crystal, symmetry, case, method, remark, result
"TiCl4 on the Si-terminated TiSi2(111) slab (Strukturbericht C54, initial Cl adatom density 10.3 per nm²)", -, 1.36 nm² cell, r2SCAN+rVV10//rev-vdW-DF2, "may include a further rebuilding of the surface; a rough estimate, and no saddle; the path's top lies elsewhere", "energy to press the molecule through the layer, relative to the gas 0.85 eV"
gaseous W(CO)2(NO)⁺, -, "singlet, cation of: dicarbonyl(nitrosyl)tungsten", ωB97X-D3(BJ), -, zero-point energy 0.698 eV; lowest harmonic wavenumber 92 cm-1; highest harmonic wavenumber 2223 cm-1
a-InGaZnO (In:Ga:Zn = 1:1:2), -, "O atom (bonded to 2 In and 2 Zn; 2.50 Å from the defect) at interstitial H (charge -1; as H on metal; nearest metals Zn at 1.7 Å, In at 2.1 Å, Zn at 2.3 Å, Ga at 2.6 Å and In at 3.2 Å)", LAK on r2SCAN geometries, such values missed their lab check; a learned potential made the glass; usually not the lowest form at this charge, quadrupole coupling C_Q of ¹⁷O -1.97 MHz
KNbO3 with the perovskite structure, -, "(001) film at 0% biaxial strain, space group R3m, pseudocubic axes a ≤ b, single domain at 0 K and fixed strain", DFT (PBEsol), "the same calculation in r2SCAN+rVV10 missed its lab check; the cell is polar, so this may be a frozen ferroelectric's response", lowest principal static permittivity 30.8; middle principal static permittivity 52.5; highest principal static permittivity 53.4
CH adlayer on the Si/Ti-terminated Ti5Si3(0001) surface, -, 1.44 nm² cell, r2SCAN+rVV10//rev-vdW-DF2, "not checked against measurements; at best metastable in rev-vdW-DF2; run without spin, with rev-vdW-DF2's change with spin added; the program warned about an electronic state", "mean formation energy per adsorbate (10.4 per nm², against CH4(g) and H2(g)) 1.39 eV"
C, Fd-3m, "S_C center, in its lowest form at each charge", hybrid DFT (HSE06), -, transition level above valence band (+2/+1) 2.47 eV; pressure coefficient of the transition level's height above the valence band (+2/+1) 3 meV/GPa; pressure coefficient of the transition level's depth below the conduction band (+2/+1) 3 meV/GPa
Co at the Σ3 (111)[1-10] STGB in bcc W, -, "interstitial, 5.75 solute atoms per nm²", r2SCAN + Landauer transport, this method missed its lab check on pure metals' clean boundaries; may not be converged, specific resistance added to the clean boundary's -0.25 fΩ m²; specific resistance 1.22 fΩ m²; mean electron reflection probability 50.7 %; Landauer conductance per area 0.4162 ×10¹⁵ S/m²
an isolated pair of neutral Ge and La atoms, -, "lowest electronic state found, head-on collision, by centre-of-mass energy", scalar-relativistic r2SCAN, not checked against measurements; r2SCAN's free La atom has a configuration that isn't the lowest in CCSD(T), distance of closest approach (at 1 eV) 1.960 Å; distance of closest approach (at 3 eV) 1.877 Å; distance of closest approach (at 10 eV) 1.698 Å; distance of closest approach (at 30 eV) 1.466 Å; distance of closest approach (at 100 eV) 1.172 Å; distance of closest approach (at 300 eV) 0.908 Å
clean AlN(10-10), -, "reacted SiH(NMe2)3 (split into C4H13N2Si (on Al and N) and C2H6N (on Al)), coverage 1.08 per nm²", r2SCAN on r2SCAN+rVV10 geometries, other products may be lower, shift of the vacuum level by the adsorbate (relative to the adsorbate-free surface) -0.83 eV
•Si≡SiO2 dangling-bond center close to the interface between SiO2 and (110)-oriented Si0.75Ge0.25 biaxially strained to Si, -, "1.4 Å into the amorphous SiO2 from interface 1, total charge +1, reaction: Si-H → bare Si + H in a nearby bond", r2SCAN + harmonic transition-state theory, one path at one site in one model; only H's modes are counted; no tunnelling; the same calculation in HSE06 missed its lab check, "kinetic isotope effect on the reverse rate, hydrogen over deuterium (at 125 °C) 2.1; kinetic isotope effect on the reverse rate, hydrogen over deuterium (at 400 °C) 1.7"
Nb on W's site in amorphous W2N, -, mean over sites, DFT (r2SCAN), not checked against measurements; a learned potential made the glass; some hops end in hardly any well; sites were chosen for an easy hop of the host's atom, barrier to hop into a neighbouring W vacancy 1.12 eV; activation energy of the vacancy hop relative to W's own (barrier difference less binding) -0.84 eV
N-doped (10-11)[1-210] symmetric tilt GB in hcp Ru, -, one solute atom per 0.66 nm², DFT (r2SCAN), only its sign was checked against measurements, Rice-Wang change in the work of separation per solute atom (negative if embrittling) (solute at its most stable site on either fracture surface) -2.29 eV; change in the work of separation per area (solute at its most stable site on either fracture surface) -0.56 J/m²
an isolated pair of neutral Cl and Ti atoms, -, lowest electronic state found, scalar-relativistic r2SCAN, -, energy of the next electron configuration found above the lowest (1.6 Å apart) 0.31 eV; energy of the next electron configuration found above the lowest (1.8 Å apart) 0.01 eV; energy of the next electron configuration found above the lowest (2 Å apart) 0.01 eV
gas-phase reaction MoCl5 + HOSiH2OSiH2OH → Mo(OSiH2OSiH2OH)Cl4 + HCl, -, path: proton relay through the neighboring OH; second reactant: a molecular model of a pair of neighbouring silanols; surface modeled: silica, transition-state theory with Eckart tunneling on r2SCAN-D4//ωB97X-D3(BJ), "not checked against measurements; the direct proton transfer may be lower; overstated, as the saddle lies below the reactants", "log10 of the rate constant in cm³ molecule⁻¹ s⁻¹ (100 °C, high-pressure limit) -15.1; log10 of the rate constant in cm³ molecule⁻¹ s⁻¹ (200 °C, high-pressure limit) -15.6; log10 of the rate constant in cm³ molecule⁻¹ s⁻¹ (300 °C, high-pressure limit) -15.8; log10 of the rate constant in cm³ molecule⁻¹ s⁻¹ (400 °C, high-pressure limit) -16.0"
amorphous Al2O3 with 7.2 OH per nm², -, "3-hexyne adsorbed, 1.11 nm² cell", transition-state theory on ωB97M-V//r2SCAN+rVV10, not checked against measurements; includes a surface proton's move; one patch of a glass that a learned potential made; the slab has a lower form, Arrhenius activation energy of molecular desorption (250 °C) 0.72 eV; log10 of the rate constant of molecular desorption in s⁻¹ (150 °C) 8.2; log10 of the rate constant of molecular desorption in s⁻¹ (250 °C) 9.9; log10 of the rate constant of molecular desorption in s⁻¹ (350 °C) 11.0; log10 of the rate constant of molecular desorption in s⁻¹ (450 °C) 11.8
Si(100)-(2×1) with the dangling bond of every dimer atom saturated by one H, -, "C atom (in C2H6Al; bonded to 3 H and Al; one of 2 alike) of the adsorbed product of the step Si-H* + AlMe3 → Si-AlMe2* + CH4, coverage 0.85 per nm²", r2SCAN on r2SCAN+rVV10 geometries, the product may have lower forms, "Bader charge of C (ground state) -0.68 e; Bader charge of C (with the core hole, counting its charge) -1.37 e; adsorbate's gain of Bader electrons with the core hole (which overstates the charge transfer) 0.23"